{"formula": "IGZO", "sg": "P2/m, monoclinic", "case": "Mg–F defect pair (Mg(Zn)–F(i)), ordered cation arrangement, net magnetization 2 μB (q = +1), 1 μB (q = 0), local-minimum rather than ground-state structure for q = 0", "xc": "HSE06", "remark": "the same atoms are lower as another defect; the spin is unsure; the carrier changes its orbital on the way; from an extrapolated curve; such barriers missed their lab check, and real ones can be far lower", "classical capture barrier from the configuration-coordinate curves (electron capture at charge +1) [eV]": 0.19, "Marcus capture barrier (electron capture at charge +1) [eV]": 0.29, "classical capture barrier from the configuration-coordinate curves (hole capture at charge 0) [eV]": 0.13, "Marcus capture barrier (hole capture at charge 0) [eV]": 0.14}
{"formula": "ordered Hf0.5Zr0.5O2", "sg": "Pc, monoclinic", "case": "vacancy–H defect pair (V(O)–H(i)), on the O sublattice with 2 Hf and 1 Zr neighbours, average bond length 2.11 Å, total magnetization 0 μB for q = +3 and 1 μB for q = +2", "xc": "r2SCAN", "remark": "one charge is never the lowest (negative U); the pair isn't bound at some charges; the host also self-traps holes; such barriers missed their lab check, and real ones can be far lower", "classical capture barrier from the configuration-coordinate curves (hole capture at charge +2) [eV]": 0.85, "Marcus capture barrier (hole capture at charge +2) [eV]": 0.75}
{"formula": "hexagonal La2O3", "sg": "P-3m1", "case": "Ni on La's site, net spin 3 μB at charge 0 and 2 μB at charge -1", "xc": "HSE06", "remark": "the carrier changes its orbital on the way; from an extrapolated curve; such barriers missed their lab check, and real ones can be far lower", "classical capture barrier from the configuration-coordinate curves (electron capture at charge 0) [eV]": 1.07}
{"formula": "monoclinic hafnium oxide", "sg": "P21/c, monoclinic", "case": "W–vacancy defect pair (W(Hf)–V(O)), 3-coordinate O site, mean O–Hf bond length 2.08 Å, spin-only moments 2 μB (charge 0) and 3 μB (charge -1), charge 0 in a higher-lying local minimum", "xc": "r2SCAN", "remark": "from an extrapolated curve; such barriers missed their lab check, and real ones can be far lower", "classical capture barrier from the configuration-coordinate curves (electron capture at charge 0) [eV]": 0.01}
{"formula": "diamond cubic silicon", "sg": "Fd-3m, cubic", "case": "Ge–F defect pair (Ge(Si)–F(i)), total magnetic moment 1 μB for q = 0 and 0 μB for q = -1, metastable configuration at q = -1", "xc": "DD-r2SCAN", "remark": "one charge is never the lowest (negative U); it has rearranged away from the named sites; the pair isn't bound at some charges; one charge would lose its carrier to a band; from an extrapolated curve; such barriers missed their lab check, and real ones can be far lower", "classical capture barrier from the configuration-coordinate curves (hole capture at charge -1) [eV]": 1.70}
{"formula": "wurtzite aluminum nitride", "sg": "P63mc, hexagonal", "case": "Fe at the Al position (Fe(Al)), spin state with total moment 4 μB for defect charge +1 and 5 μB for defect charge 0", "xc": "HISS", "remark": "such barriers missed their lab check, and real ones can be far lower", "classical capture barrier from the configuration-coordinate curves (hole capture at charge 0) [eV]": 0.00, "Marcus capture barrier (hole capture at charge 0) [eV]": 0.00}
{"formula": "rutile TiO2", "sg": "P42/mnm", "case": "Ni on Ti's site, net spin 1 μB at charge +1 and 0 μB at charge 0", "xc": "DD-r2SCAN", "remark": "one charge is never the lowest (negative U); the spin is unsure; the same atoms are lower as another defect; depends on the cell's size; such barriers missed their lab check, and real ones can be far lower", "classical capture barrier from the configuration-coordinate curves (electron capture at charge +1) [eV]": 1.61}
{"formula": "wurtzite zinc oxide", "sg": "P63mc, hexagonal", "case": "Ru at the Zn position (Ru(Zn)), spin state with total moment 1 μB for defect charge +3 and 0 μB for defect charge +2", "xc": "DD-r2SCAN", "remark": "from an extrapolated curve; such barriers missed their lab check, and real ones can be far lower", "classical capture barrier from the configuration-coordinate curves (electron capture at charge +3) [eV]": 0.92}
{"formula": "beta-silicon nitride", "case": "Ge–P defect pair (Ge(Si)–P(Si)), total magnetic moment 1 μB for q = 0 and 0 μB for q = -1, metastable configuration at q = 0", "xc": "DD-r2SCAN", "remark": "one charge is never the lowest (negative U); it has rearranged away from the named sites; one vibration describes it poorly; such barriers missed their lab check, and real ones can be far lower", "classical capture barrier from the configuration-coordinate curves (electron capture at charge 0) [eV]": 0.06, "Marcus capture barrier (electron capture at charge 0) [eV]": 0.07, "Marcus capture barrier (hole capture at charge -1) [eV]": 0.07}
{"formula": "zinc blende Si0.5Ge0.5", "case": "P–vacancy defect pair (P(Ge)–V(Si)), alloy with ordered site occupancy, spin-only moment 1 μ_B at charge state 0, 2 μ_B at charge state -1", "xc": "HISS", "remark": "the spin is unsure; the carrier changes its orbital on the way; such barriers missed their lab check, and real ones can be far lower", "classical capture barrier from the configuration-coordinate curves (electron capture at charge 0) [eV]": 0.55, "Marcus capture barrier (electron capture at charge 0) [eV]": 0.46, "Marcus capture barrier (hole capture at charge -1) [eV]": 0.32}
{"formula": "rutile tin dioxide", "case": "C at the O position (C(O)), total magnetic moment 1 μB for q = +5 and 0 μB for q = +4, metastable configuration at q = +4", "xc": "r2SCAN", "remark": "it has rearranged away from the named sites; one charge is never the lowest (negative U); the same atoms are lower as another defect; an unsure charge correction; such barriers missed their lab check, and real ones can be far lower", "classical capture barrier from the configuration-coordinate curves (hole capture at charge +4) [eV]": 0.06}
{"formula": "cubic boron arsenide", "case": "As on the B site (As(B)), spin state with total moment 1 μB for defect charge +1 and 0 μB for defect charge 0", "xc": "r2SCAN", "remark": "from an extrapolated curve; such barriers missed their lab check, and real ones can be far lower", "classical capture barrier from the configuration-coordinate curves (electron capture at charge +1) [eV]": 1.36}